Computed values

Zr3AuZn2 (P4/mmm) | GGA-PBEsol | calculated density 9.075 g/cm³ | average distance from each atom to its closest neighbor 2.865 Å | lattice parameter along the a axis 3.271 Å | lattice parameter c 10.29 Å | mean distance between the gold site and the 8 closest atoms 2.936 Å
Mo2TaSi6 (C222) | r²SCAN | calculated density 7.311 g/cm³ | average distance from each atom to its closest neighbor 2.543 Å | lattice parameter along the a axis 4.677 Å | unit cell dimension b 8.046 Å | lattice parameter c 6.534 Å | mean distance between the molybdenum site and the 10 closest atoms 2.640 Å
ZnBeSe2 (P-4m2) | r²SCAN | calculated density 4.855 g/cm³ | average distance from each atom to its closest neighbor 2.308 Å | average distance between Zn and its 4 nearest neighbours 2.428 Å | average distance between Be and its 4 nearest neighbours 2.269 Å
Ga4InAlP4Sb2 (P1) | HSE | calculated density 4.578 g/cm³ | average distance from each atom to its closest neighbor 2.427 Å | lattice parameter along the a axis 7.037 Å | unit cell dimension b 7.048 Å | lattice parameter c 7.054 Å | average distance between In and its 4 nearest neighbours 2.606 Å